* Ru₅Si₄Ta [P4/mmm]: SevenNet-0 (machine-learned potential) cell volume per atom 13 Å³/atom
* AlAsGaIn₂P₃ [Cm]: DFT (LDA) computed energy gap 0.8 eV
* MgO₂ZnZr₆ [Fm3̄m]: HSE12 density of states within about 0.4 eV of the Fermi energy 0.651 states/eV per atom, highest Gamma-point phonon wavenumber of the calculated cell 478.9 cm⁻¹
* Rb2TiCl4Br2 [I4/mmm]: DFT (r2SCAN) a 7.216 angstrom, unit-cell edge length c 10.23 angstrom, crystal density 3.244 g/cm³, average nearest-neighbor distance 2.667 angstrom
* GeIn₂S [R3̄m]: DFT (PBEsol) bulk modulus B 62 GPa
* AlAs₅Ga₄ [R3m]: PET-OMat-S (machine-learned potential) ΔEf -0.4 eV/atom
* AsPbSbZn [Cc]: PET-MAD-S 1.6 (machine-learned potential) cell volume per atom 30 Å³/atom
* CuLa₂Zn [R3m]: vdW-DF cell volume per atom 28 Å³/atom
* V2Pd3 [I4/mmm]: r2SCAN+rVV10 computed energy gap 0.0 eV
* FeIr2Cd3 [P4/mmm]: BEEF-vdW (remark: not the ground state; without LO-TO splitting) top zone-centre optical mode 198 cm⁻¹
* BiSb₃SeTe₅ [Cm]: rVV10 min. optical phonon freq. at Γ (imag. as negative) 33.63 cm⁻¹
* C₄Hf₃Mg [Pm3̄m]: WC density of states within about 0.2 eV of the Fermi energy 0.600 states/eV per atom
* Cd₂MgSe₂Te [Cmc2₁], using the MgZn₂Se₂Te cell parameters: hybrid DFT (HSE06) computed lowest direct bandgap 1.818 eV
* CaLiPb [I4/mmm]: DFT (LDA) computed energy gap 0.0 eV
* CuPt3Cd8 [Pm-3m]: hybrid DFT (HSE06) density of states within about 0.4 eV of the Fermi energy 0.332 states/eV per atom, highest Gamma-point phonon wavenumber of the calculated cell 151.7 cm⁻¹, ΔE_mix vs. Fm3̄m PtCd₂ and Fm3̄m CuCd₂ 4.937 meV atom⁻¹
* Cu₃GeLa₄ [Pmm2], under biaxial strain of +1.6% in the (001) plane: MS-B86bl density of states within about 0.2 eV of the Fermi energy 1.068 states/eV per atom